formula & symmetry & functional & CBM effective mass [m_e] \\
\hline
Sc(ClO$_4$)$_2$(OH)·H$_2$O & P2$_1$/c, #14 & r²SCAN+rVV10 & 25.00 \\
Ba$_4$OS$_3$ & Pmm2, #25 & r²SCAN+rVV10 & 0.47 \\